Calculated properties

When germanium replacing silicon (site 5 of 5) in NiPt4Mo2Si5 [No. 6] (1 in 10) is calculated with r2SCAN, the density of states within about 0.4 eV of the Fermi level is 0.432 states/eV per atom.
We ran AM05 on a neutral vacant aluminum site in Al2PdAg [No. 225] (32-atom cell) and found that its density of states within about 0.4 eV of the Fermi level is 0.249 states/eV per atom.
When theta-aluminum(III) oxide (001) (11.0 Å film) is calculated with HSE06@PBE, the calculated smallest direct gap is 4.522 eV. Experiment gives bulk Al2O3 (hR10, R-3c) a band gap of 8.7 eV (ceramic, >99% purity).
When a neutral vacant lanthanum site (site 1 of 5) in YLa5O9 [No. 8] (45-atom cell, from the pure elements) is calculated with r2SCAN, the formation energy is 13.38 eV.